When a surface Mo atom (bonded to 2 O and 10 Mo, and to Co of the adsorbate; 1.0 Å below the adsorbate-free surface's top heavy atom) beside reacted dicobalt hexacarbonyl tert-butylacetylene (rearranged) on Mo(110) with half a monolayer of O adsorbed at three-fold hollows in a (2×1) pattern (adsorbate coverage of 0.55 per nm²) is calculated with RPBE ΔSCF on r2SCAN+rVV10 geometries (remark: its lab check passed, but had no case like this; other products may be lower), the binding energy of the Mo 3d5/2 photoemission line (zero at the Fermi level, calibrated using one measured line) is 228.22 eV and the ΔEB(Mo 3d5/2) relative to the substrate line is 0.33 eV. When a single Ga adatom on Co(0001) is calculated with transition-state theory on r2SCAN+rVV10 with RPBE's prefactor (remark: this method missed its lab check on barriers; only a scale, as the barrier is under 3 kT), the per-path rate constant for hopping in the lowest-barrier direction at 400 °C is 8.7e+10 s⁻¹.